DFT (r2SCAN) predicts that Li2NaBr3 (P-3m1, No. 164) has a Debye average elastic wave velocity (vm) of 2.38 km s⁻¹, a highest acoustic velocity v_max over all propagation directions of 3.83 km s⁻¹, a lowest elastic wave velocity along any direction of 2.02 km s⁻¹, a polycrystalline specific acoustic impedance ρv_L of 12.6 MRayl and a Cahill's glass limit of the phonon thermal conductivity at room temperature of 0.53 W m⁻¹ K⁻¹. r²SCAN+rVV10 gives Pt2PdS6 (P3m1, No. 156) a Debye average elastic wave velocity (vm) of 2.08 km s⁻¹, a highest acoustic velocity v_max over all propagation directions of 5.20 km s⁻¹, a lowest elastic wave velocity along any direction of 1.56 km s⁻¹, a polycrystalline specific acoustic impedance ρv_L of 24.3 MRayl and a Cahill's glass limit of the phonon thermal conductivity at room temperature of 0.58 W m⁻¹ K⁻¹. DFT (r2SCAN) predicts that MgBe2V2O8 (P-3) has a Debye average elastic wave velocity (vm) of 4.73 km s⁻¹, a highest acoustic velocity v_max over all propagation directions of 8.33 km s⁻¹, a lowest elastic wave velocity along any direction of 3.53 km s⁻¹, a polycrystalline specific acoustic impedance ρv_L of 24.7 MRayl and a Cahill's glass limit of the phonon thermal conductivity at room temperature of 1.40 W m⁻¹ K⁻¹. DFT (r2SCAN) gives ferroelectric orthorhombic zirconium oxide a Debye average elastic wave velocity (vm) of 4.69 km s⁻¹, a highest acoustic velocity v_max over all propagation directions of 8.04 km s⁻¹, a lowest elastic wave velocity along any direction of 3.74 km s⁻¹, a polycrystalline specific acoustic impedance ρv_L of 45.6 MRayl and a Cahill's glass limit of the phonon thermal conductivity at room temperature of 1.36 W m⁻¹ K⁻¹. DFT (r2SCAN) predicts that C-type yttrium(III) oxide has a Debye average elastic wave velocity (vm) of 4.05 km s⁻¹, a highest acoustic velocity v_max over all propagation directions of 7.03 km s⁻¹, a lowest elastic wave velocity along any direction of 3.32 km s⁻¹, a polycrystalline specific acoustic impedance ρv_L of 34.5 MRayl and a Cahill's glass limit of the phonon thermal conductivity at room temperature of 1.08 W m⁻¹ K⁻¹. DFT (r2SCAN) predicts that CuRu2Ti3Sb3 (Imm2, No. 44) has a Debye average elastic wave velocity (vm) of 3.15 km s⁻¹, a highest acoustic velocity v_max over all propagation directions of 5.46 km s⁻¹, a lowest elastic wave velocity along any direction of 2.74 km s⁻¹, a polycrystalline specific acoustic impedance ρv_L of 41.0 MRayl and a Cahill's glass limit of the phonon thermal conductivity at room temperature of 0.79 W m⁻¹ K⁻¹. DFT (r2SCAN) gives ScBiO4 (Cmmm, No. 65) a Debye average elastic wave velocity (vm) of 3.69 km s⁻¹, a highest acoustic velocity v_max over all propagation directions of 7.59 km s⁻¹, a lowest elastic wave velocity along any direction of 2.10 km s⁻¹, a polycrystalline specific acoustic impedance ρv_L of 43.1 MRayl and a Cahill's glass limit of the phonon thermal conductivity at room temperature of 1.12 W m⁻¹ K⁻¹. DFT (r2SCAN) predicts that BeOs4ReW2B2 (P4/mbm, No. 127) (remark: metallic, and in good metals electrons carry most of the heat) has a Debye average elastic wave velocity (vm) of 3.53 km s⁻¹, a highest acoustic velocity v_max over all propagation directions of 5.81 km s⁻¹, a lowest elastic wave velocity along any direction of 2.79 km s⁻¹, a polycrystalline specific acoustic impedance ρv_L of 105.1 MRayl and a Cahill's glass limit of the phonon thermal conductivity at room temperature of 1.10 W m⁻¹ K⁻¹. DFT (r2SCAN) predicts that double perovskite NbScBa2O6 has a Debye average elastic wave velocity (vm) of 4.53 km s⁻¹, a highest acoustic velocity v_max over all propagation directions of 7.00 km s⁻¹, a lowest elastic wave velocity along any direction of 4.07 km s⁻¹, a polycrystalline specific acoustic impedance ρv_L of 42.2 MRayl and a Cahill's glass limit of the phonon thermal conductivity at room temperature of 1.19 W m⁻¹ K⁻¹. DFT (r2SCAN) gives MgLuLiN2 (P3m1, No. 156) a Debye average elastic wave velocity (vm) of 4.44 km s⁻¹, a highest acoustic velocity v_max over all propagation directions of 7.02 km s⁻¹, a lowest elastic wave velocity along any direction of 3.67 km s⁻¹, a polycrystalline specific acoustic impedance ρv_L of 44.3 MRayl and a Cahill's glass limit of the phonon thermal conductivity at room temperature of 1.30 W m⁻¹ K⁻¹. DFT (r2SCAN) predicts that VCu2LiS4 (Fmm2, No. 42) has a Debye average elastic wave velocity (vm) of 2.14 km s⁻¹, a highest acoustic velocity v_max over all propagation directions of 5.63 km s⁻¹, a lowest elastic wave velocity along any direction of 1.14 km s⁻¹, a polycrystalline specific acoustic impedance ρv_L of 12.5 MRayl and a Cahill's glass limit of the phonon thermal conductivity at room temperature of 0.59 W m⁻¹ K⁻¹. DFT (r2SCAN) gives FeTaP (F-43m, No. 216) a Debye average elastic wave velocity (vm) of 3.75 km s⁻¹, a highest acoustic velocity v_max over all propagation directions of 6.11 km s⁻¹, a lowest elastic wave velocity along any direction of 3.35 km s⁻¹, a polycrystalline specific acoustic impedance ρv_L of 64.4 MRayl and a Cahill's glass limit of the phonon thermal conductivity at room temperature of 1.05 W m⁻¹ K⁻¹. DFT (r2SCAN) predicts that SnPdMg (F-43m, No. 216) (remark: metallic, and in good metals electrons carry most of the heat) has a Debye average elastic wave velocity (vm) of 2.38 km s⁻¹, a highest acoustic velocity v_max over all propagation directions of 4.38 km s⁻¹, a lowest elastic wave velocity along any direction of 2.09 km s⁻¹, a polycrystalline specific acoustic impedance ρv_L of 29.0 MRayl and a Cahill's glass limit of the phonon thermal conductivity at room temperature of 0.59 W m⁻¹ K⁻¹. r²SCAN+rVV10 gives NiScAs (F-43m, No. 216) a Debye average elastic wave velocity (vm) of 3.94 km s⁻¹, a highest acoustic velocity v_max over all propagation directions of 6.22 km s⁻¹, a lowest elastic wave velocity along any direction of 3.45 km s⁻¹, a polycrystalline specific acoustic impedance ρv_L of 38.0 MRayl and a Cahill's glass limit of the phonon thermal conductivity at room temperature of 1.00 W m⁻¹ K⁻¹. r²SCAN+rVV10 gives zinc-blende cuprous iodide a Debye average elastic wave velocity (vm) of 1.80 km s⁻¹, a highest acoustic velocity v_max over all propagation directions of 3.62 km s⁻¹, a lowest elastic wave velocity along any direction of 1.22 km s⁻¹, a polycrystalline specific acoustic impedance ρv_L of 20.1 MRayl and a Cahill's glass limit of the phonon thermal conductivity at room temperature of 0.40 W m⁻¹ K⁻¹. DFT (r2SCAN) predicts that ZnIn2SnN4 (I-42m) has a Debye average elastic wave velocity (vm) of 3.30 km s⁻¹, a highest acoustic velocity v_max over all propagation directions of 6.30 km s⁻¹, a lowest elastic wave velocity along any direction of 2.16 km s⁻¹, a polycrystalline specific acoustic impedance ρv_L of 38.9 MRayl and a Cahill's glass limit of the phonon thermal conductivity at room temperature of 0.96 W m⁻¹ K⁻¹.